Computed values

compound, space group, case, method, result
GaAlO3, R3m, at 1.5 GPa, rev-vdW-DF2, "wavenumber of the lowest-lying optical phonon at the Brillouin zone centre (negative if imaginary) 130.3 cm⁻¹; average κ_L at 300 K 5.848 W/mK; κ_L (⊥ c, 300 K) 5.603 W/mK; phonon thermal conductivity along the c-axis at 300 K 6.337 W/mK; mean phonon thermal conductivity κ_ph at 300 K, excluding phonon-isotope scattering 5.864 W/mK"
PdCuIn2, Fm-3m, -, DFT (PBEsol), wavenumber of the lowest-lying optical phonon at the Brillouin zone centre (negative if imaginary) 87.32 cm⁻¹
trigonal Na2BaO2 (sodium barium oxide), P-3m1, -, DFT (PBEsol), "wavenumber of the lowest-lying optical phonon at the Brillouin zone centre (negative if imaginary) 102.2 cm⁻¹; average κ_L at 300 K 2.809 W/mK; κ_L (⊥ c, 300 K) 3.055 W/mK; phonon thermal conductivity along the c-axis at 300 K 2.317 W/mK; mean phonon thermal conductivity κ_ph at 300 K, excluding phonon-isotope scattering 2.813 W/mK; relative permittivity ε_r (electronic contribution, averaged over directions) 3.646"
tetragonal Sr2GeTe2F2, P-4m2, -, HSE06 hybrid DFT, wavenumber of the lowest-lying optical phonon at the Brillouin zone centre (negative if imaginary) 31.42 cm⁻¹
cubic Pt6AuAs (platinum gold arsenide), Fm-3m, -, PET-OMat-S (machine-learned potential), wavenumber of the lowest-lying optical phonon at the Brillouin zone centre (negative if imaginary) -91.54 cm⁻¹
cubic CsRbS (cesium rubidium sulfide), F-43m, -, r2SCAN meta-GGA, "wavenumber of the lowest-lying optical phonon at the Brillouin zone centre (negative if imaginary) 70.38 cm⁻¹; average κ_L at 300 K 1.308 W/mK; mean phonon thermal conductivity κ_ph at 300 K, excluding phonon-isotope scattering 1.310 W/mK"
Sr3PdAs4, Immm, -1.2% biaxial strain in the (001) plane, MACE-MPA-0 (machine-learned potential), wavenumber of the lowest-lying optical phonon at the Brillouin zone centre (negative if imaginary) 56.41 cm⁻¹
orthorhombic PtSi, -, "ε_[001] = -1%, uniaxial", r2SCAN meta-GGA, wavenumber of the lowest-lying optical phonon at the Brillouin zone centre (negative if imaginary) -31.66 cm⁻¹